First-principles data

| crystal | system | method | remark | result |
|---|---|---|---|---|
| surface reaction SiH₂I₂_ad → SiH₂I_ad + I_ad on Si-precovered, Si-terminated C54-TiSi₂(111) (8.8 Si_ad nm⁻²) | periodic surface cell of 1.36 square nanometres | RPBE//rev-vdW-DF2 | the clean surface was searched harder than the layer; the clean surface's value is doubtful | change in apparent activation energy relative to the clean surface, both measured from the gas phase 0.25 eV |
| OH-terminated α-Al₂O₃(0001) with 15.3 bridging OH nm⁻² | band of the Al-O stretch of OH bonded to two Al and Hf (the higher in wavenumber of 2 such; one mode per cell) at the reacting site before the step O-H* + (O)2HfCl2* → (O)3HfCl* + HCl (earlier: HfCl4 binds at O-H and loses Cl as HCl, then the grafted group loses Cl as HCl to another O-H), slab model with a cell area of 1.4 nm² | rev-vdW-DF2 | not checked against measurements; less sure, as it couples to atoms that were held | infrared intensity I⊥ (per cell, field perpendicular to the surface plane) 24 km/mol |